Q: What does r2SCAN give for Mo replacing Ru at the coincidence interface of RuAl(110) with O-terminated α-quartz SiO2(0001) (solute coverage 1 atom per 1.26 nm², 10:6 coincidence cell, 0° rotation, SiO2 strained 1.1% and -1%) (remark: not checked against measurements; an idealized interface, with no sites tried inside the SiO2; the partner has distorted; may not be fully relaxed; the host has moments that may be an artifact; the interface was relaxed in a higher electronic state; the conductor would break within itself first; the fracture surfaces are metastable; the bare oxygen-rich face may have a lower form)?
A: The free-surface segregation energy from a substitutional site in bulk RuAl (negative if bound), solute on the RuAl fracture surface is -2.00 eV.